According to DFT (PBEsol), a neutral Y-site vacancy (V_Y) in trigonal Y3PdZn3Si2 [P31m, no. 157] (27-atom cell) has a density of states within about 0.4 eV of the Fermi level of 0.457 states/eV per atom.

According to r²SCAN+SOC, orthorhombic SrLa7 [Immm, no. 71] (remark: doubtful: it includes the strain energy of another functional's geometry) has a formation energy of 0.0 eV/atom.

According to SevenNet-l3i5 (machine-learned potential), the (11-20) surface of Al5P2As2Sb [R3m] (4.0 Å film) has a surface energy of 0.6 J/m2.

At the DFT (PBEsol) level, Pb replacing In (Pb_In) (6-fold site) in monoclinic ordered Mg0.5Cd0.5In2O4 [C2/m, no. 12] (1 in 8) shows a substitution energy of 2.1 eV.